First-principles data

formula, case, theory, remark, net Bader charge of the reacting Hf atom at the TS [e], net Bader charge of the reacting O atom at the TS [e], net Bader charge of the reacting Si atom at the TS [e], net Bader charge of the reacting N atom at the TS [e]
a-HfO₂ slab with 6.7 surface OH per nm², "reaction SiMe2(nBu)(NMe2) → SiMe2(nBu)* + NMe2* (SiMe2(nBu)(NMe2) = butyl(dimethylamino)dimethylsilane), lateral cell area: 1.19 nm²", r²SCAN+rVV10, one patch of a glass that a learned potential made, 2.72, -1.43, 2.97, -1.21